formula	symmetry	system	theory	remark	result
In3GaAl2N6	No. 1	-	r2SCAN	doubtful	hole eff. mass (directional harmonic avg.) 0.403 m0
ordered Al0.5Ga0.5Te	No. 129	under biaxial strain of -1% in the (001) plane	HSE06	-	volume per atom 24 A^3/atom